With r2SCAN, we obtain for ruthenium aluminide (RuAl) (Pm3̄m) ([100] compression with full transverse and shear relaxation) a d(Ru–Ru) of the most stretched bond at a compressive strain of 0% of 2.981 angstrom, a d(Ru–Ru) of the most stretched bond at a compressive strain of 0.8% of 2.989 angstrom, a d(Ru–Ru) of the most stretched bond at a compressive strain of 2% of 3.000 angstrom, a d(Ru–Ru) of the most stretched bond at a compressive strain of 4% of 3.021 angstrom, a d(Ru–Ru) of the most stretched bond at a compressive strain of 6% of 3.041 angstrom and a d(Ru–Ru) of the most stretched bond at a compressive strain of 8% of 3.061 angstrom.
With r2SCAN, we obtain for ruthenium (Ru) (Fm3̄m) (tensile axis ∥ [100], all other σij = 0) (remark: past the first instability in r2SCAN) a bond length d of the most stretched Ru–Ru pair at a tensile strain of 22.5% of 2.935 angstrom, a bond length d of the most stretched Ru–Ru pair at a tensile strain of 25% of 2.967 angstrom, a bond length d of the most stretched Ru–Ru pair at a tensile strain of 27.5% of 2.999 angstrom and a bond length d of the most stretched Ru–Ru pair at a tensile strain of 30% of 3.033 angstrom.